Computed values

Crystal  Symmetry  System  Theory  Remark  Result
K2CuPbN6O12  No. 69  point defect Pb_K[0], 44-atom cell  DFT (r2SCAN)  doubtful: this method may have relaxed the cell to another structure than the given one  D(E) averaged from about 0.4 eV below to about 0.4 eV above EF 0.114 states/eV per atom; spin polarisation near the Fermi level -33.45 %
SrRh2B2  No. 70  point defect C_B, 1 in 12  hybrid DFT (HSE06)  -  substitutional energy 1.61 eV
PdAuSnBi  P3m1  (11-20) surface, 6.4 Å film  BLYP  doubtful: it includes the strain energy of another functional's geometry  surface formation energy 0.51 J m⁻²
ordered Rb0.5K0.5AgTe (11-20) surface  No. 164  9.5 Å film  hybrid DFT (HSE06)  -  average nearest-neighbor distance 2.929 Å; height difference between the highest and lowest nuclei in the film 7.541 Å; shortest interatomic distance 2.627 Å
tungsten hemiboride (W2B)  No. 140  point defect Se_B, 1 in 8  hybrid DFT (HSE06)  doubtful: it includes the strain energy of another functional's geometry  substitutional energy 4.31 eV
germanium disulphide (GeS2)  No. 43  point defect Bi_Ge (site 1 of 2), 1 in 12  r²SCAN+D3(BJ)  -  total spin magnetic moment of the cell 1 μ_B; highest spin magnetic moment among all atomic sites 0.229 μ_B
Li4OBr2 (100) surface  No. 139  7.8 Å film  rMS-RPBEl  -  ionization energy 5.67 eV
Rb5H3Cl2  No. 12  -  optB88-vdW  -  theoretical lowest direct bandgap 3.320 eV
B3P2Sb  No. 156  point defect B_P[0] (site 4 of 4), 48-atom cell, from the pure elements  DFT (r2SCAN)  doubtful  formation enthalpy 2.93 eV
WSi4C5  No. 160  point defect Va_Si[0] (site 2 of 4), 40-atom cell  DFT (r2SCAN)  -  mean outward relaxation of the nearest neighbours around the defect 0.217 Å; maximum atomic displacement in the host lattice 0.252 Å
ordered Sn0.5Ge0.5S0.75Se1.25  No. 6  -  DFT (LDA)  -  theoretical E_gap 0.23 eV
LaY4Ag  No. 123  -  MACE-MPA-0 (machine-learned potential)  -  incompressibility 40 GPa
NbWGe4 (110) surface  No. 12  12.4 Å film  optB86b-vdW  -  theoretical E_gap 0.00 eV
MgZr2Rh (110) surface  No. 99  9.1 Å film  DFT (LDA)  doubtful: it includes the strain energy of another functional's geometry  surface formation energy 1.75 J m⁻²
ScAu  -  (110) surface slab, about 14 Å thick, with Li for the outermost Sc  optB88-vdW  -  D(E) averaged from about 0.2 eV below to about 0.2 eV above EF 0.600 states/eV per atom
NaCaCoH6 (110) surface  No. 216  7.3 Å film  DFT-PBEsol  -  theoretical E_gap 1.80 eV